Calculated properties

formula; space group; system; method; energy measured from that of the Pmm2 ordering with an unlike-pair fraction of 29% [meV per atom]
tetragonal Zn₂HgBeTe₄; P4̄m2; Pmm2 site ordering, fraction of unlike pairs = 57%; PET-OMat-S+D3(BJ) (machine-learned potential); 2.427